Simulation summary

r2SCAN+U predicts that the (0001) facet of α-Ga2O3 has a surface formation energy of 1.2 J m⁻². r2SCAN+rVV10 predicts that the (311) facet of cubic Pd5Se8 (space group F-43m, No. 216) has a surface formation energy of 0.6 J m⁻². r2SCAN meta-GGA gives the (10-13) facet of hexagonal SrCuSb (space group P6_3/mmc, No. 194) a surface formation energy of 0.8 J m⁻². r2SCAN meta-GGA gives the (131) facet of orthorhombic Fe2Pt3Al (space group Cmmm, No. 65) a surface formation energy of 1.9 J m⁻². r2SCAN meta-GGA predicts that the (101) surface of ScHf2Sb (space group I-4) has a surface formation energy of 1.6 J m⁻². r2SCAN meta-GGA gives the (111) surface of Ta2Fe7 (space group Fmmm) a surface formation energy of 2.8 J m⁻². r2SCAN meta-GGA predicts that the (312) surface of Ta2Ga (space group I4/mcm) has a surface formation energy of 2.6 J m⁻². r2SCAN meta-GGA predicts that the (100) surface of Ca4Sb2S (space group I-42d) has a surface formation energy of 0.5 J m⁻².